Calculated properties

Crystal	Symmetry	System	Method	c-axis κ_l at T = 300 K obtained by solving the BTE at the HSE06 level [W/(m K)]
HgCdO2	C2/m	temperature: 300	hybrid DFT (HSE06)	12.46